Q: What does transition-state theory on r²SCAN+rVV10 give for the reaction [C4H10O3P]* + Ru(PhEt)(Et-chd) → [C4H10O3P]Ru(PhEt)* + Et-chd (Ru(PhEt)(Et-chd) = (1-ethyl-1,4-cyclohexadiene)(ethylbenzene)ruthenium) at a full inhibitor layer of butylphosphonic acid (bound by BuPO3H2 + OH* → PC4H10O3* + H2O; 0.7 per nm²) on SiOCH model surface of methylated a-SiO2 (2.8 Si-CH3/nm², 1.4 OH/nm²) (cell footprint 1.45 nm², gas pressure set to 10 Pa) (remark: not checked against measurements; from a constrained structure, not a true saddle; one patch of a glass that a learned potential made; the constraint may raise the top; the products lie above the transition state; the slab may have a lower form; with estimated vibrations)?
A: The log10 of the net rate per site in s⁻¹, ignoring competing reactions (150 °C) is -31.0, the log10 of the net rate per site in s⁻¹, ignoring competing reactions (250 °C) is -25.1 and the log10 of the net rate per site in s⁻¹, ignoring competing reactions (350 °C) is -21.0.

Task: estimate the transition-state theory on ωB97M-V//r²SCAN+rVV10 result for the reaction O-H* + Ru(tmm)(CO)3 → O-Ru(CO)3(tmm·H)* (Ru(tmm)(CO)3 = tricarbonyl(trimethylenemethane)ruthenium) at a full inhibitor layer of aniline (bound by aniline + OH* → C6H6N* + H2O; 4.5 per nm²), less one molecule per cell, on amorphous Al2O3 with 7.2 OH/nm² (cell footprint 1.11 nm², gas pressure set to 10 Pa) (remark: not checked against measurements; a surface atom is drawn up, over an unknown barrier; from a constrained structure, not a true saddle; one patch of a glass that a learned potential made; the final products' energy is unknown; the slab has a lower form; with estimated vibrations).
Answer: log10 of the net rate per site in s⁻¹, ignoring competing reactions (150 °C) -39.9, log10 of the net rate per site in s⁻¹, ignoring competing reactions (250 °C) -32.6 and log10 of the net rate per site in s⁻¹, ignoring competing reactions (350 °C) -27.6

Q: What does transition-state theory on ωB97M-V//r²SCAN+rVV10 give for the reaction Mo(MeCp)(CO)2(NO) → Mo(MeCp)(CO)(NO)* + CO (Mo(MeCp)(CO)2(NO) = dicarbonyl(methylcyclopentadienyl)(nitrosyl)molybdenum) on hydroxylated monoclinic ZrO2(-111), with 4.5 bridging OH per nm² (1.33 nm² cell, gas at 10 Pa) (remark: r2SCAN+rVV10 missed its lab check on sticking probabilities; a lower path may exist)?
A: The log10 of the net rate per site in s⁻¹, ignoring competing reactions (150 °C) is 1.3, the log10 of the net rate per site in s⁻¹, ignoring competing reactions (250 °C) is 0.7, the log10 of the net rate per site in s⁻¹, ignoring competing reactions (350 °C) is 0.3 and the log10 of the net rate per site in s⁻¹, ignoring competing reactions (450 °C) is 0.0.

Q: What does transition-state theory on rev-vdW-DF2//r²SCAN+rVV10 give for the reaction O-H* + RuO4 → O* and (RuO4·H)* on amorphous WO3 with 4.1 OH per nm² (a model of tungsten's native oxide) (1.46 nm² cell, gas at 10 Pa) (remark: this method missed its lab check on sticking probabilities; one patch of a glass that a learned potential made; the product can fall back, so it assumes a further step that takes 1 s; with estimated vibrations)?
A: The log10 of the net rate per site in s⁻¹, ignoring competing reactions (150 °C) is -19.6, the log10 of the net rate per site in s⁻¹, ignoring competing reactions (250 °C) is -18.1, the log10 of the net rate per site in s⁻¹, ignoring competing reactions (350 °C) is -17.1 and the log10 of the net rate per site in s⁻¹, ignoring competing reactions (450 °C) is -16.3.